{"compound": "trigonal PdAuIn₂ intermetallic", "space_group": "P3̄m1, No. 164", "system": "-1.5% equibiaxial strain in (0001)", "method": "HSE", "calculated band gap [eV]": 0.00}
{"compound": "orthorhombic Ti₆HfNb₂In₃ intermetallic", "space_group": "Cmmm, No. 65", "system": "+1.2% equibiaxial strain in (001)", "method": "HSE12+SOC", "calculated band gap [eV]": 0.00}
{"compound": "trigonal C₄Cr₂SiTa", "space_group": "P3m1, No. 156", "system": "4.5 GPa", "method": "HSE", "calculated band gap [eV]": 0.00}
{"compound": "orthorhombic Be₃HgS₂Se₂", "space_group": "Pmm2, No. 25", "system": "+1.6% biaxial strain in (001), no Poisson relaxation", "method": "SCAN+rVV10", "calculated smallest direct gap [eV]": 1.805}
{"compound": "trigonal BaMgPd₂Zn₂ intermetallic", "space_group": "P3̄m1, No. 164", "system": "-0.5% equibiaxial strain in (112̄0)", "method": "HSE", "lowest optical phonon at the zone centre (negative if imaginary) [cm⁻¹]": 56.73}
{"compound": "orthorhombic H₂HfSe", "space_group": "Pmn2₁, No. 31", "method": "GGA-PBEsol", "density of states within about 0.2 eV of the Fermi level [states/eV per atom]": 0.009, "shear modulus (Hill average) [GPa]": 79.14, "Young's modulus (Hill average) [GPa]": 192.1, "Poisson's ratio (Hill average)": 0.214, "longitudinal speed of sound in a polycrystal [km/s]": 4.833, "transverse speed of sound in a polycrystal [km/s]": 2.917}
{"compound": "Sn4Se7S", "space_group": "R3m", "method": "GGA-PBEsol", "shear modulus (Hill average) [GPa]": 21.79, "Young's modulus (Hill average) [GPa]": 54.19, "highest zone-centre vibration of the computed cell [cm⁻¹]": 277.7, "energy of mixing from SnS2 and SnSe2 in the Fd-3m structure [meV/atom]": 1.995, "Poisson's ratio (Hill average)": 0.244, "longitudinal speed of sound in a polycrystal [km/s]": 3.378}
{"compound": "rhombohedral vanadium molybdenum fluoride (VMoF₆)", "space_group": "R3̄, No. 148", "system": "uniaxially strained by +2.25% along [112̄0]", "method": "HSE", "calculated band gap [eV]": 2.47}